Computed values

Compound; Case; Functional; E_kin,⊥ of the F atom at 7.73 fs [eV]; E_kin,⊥ of the F atom at 16.61 fs [eV]; E_kin,⊥ of the F atom at 27.11 fs [eV]; E_kin,⊥ of the F atom at 40.61 fs [eV]; E_kin,⊥ of the F atom at 55.61 fs [eV]
germanium (100) (clean p(2×2) asymmetric-dimer starting surface, HF uptake 0.8 nm⁻²); recoil ejection of F from the surface, 5.239 eV F recoil perpendicular to and away from the surface, outermost site, 1 F–Ge surface bond, cell area 1.28 nm², 0 K, one run; r2SCAN molecular dynamics; 3.98; 2.60; 1.69; 1.24; 1.00